DFT results

With HSE06 on r2SCAN geometries, we obtain for an O atom (bonded to 3 In and 1 Zn; 3.89 Å from the defect) at interstitial H (charge -1; as a hydroxyl; nearest metals In at 2.4 Å, In at 2.7 Å, In at 2.7 Å, In at 3.0 Å and Ga at 3.2 Å) in amorphous In-Ga-Zn oxide (In:Ga:Zn = 3:1:1) (remark: such values missed their lab check; a learned potential made the glass; the structure isn't a minimum in HSE06; it may ionize in a larger cell; metals trap two of the electrons, and in HSE06 such forms are almost never as stable as charge +1) a ¹⁷O quadrupole coupling constant (C_Q) of 4.76 MHz.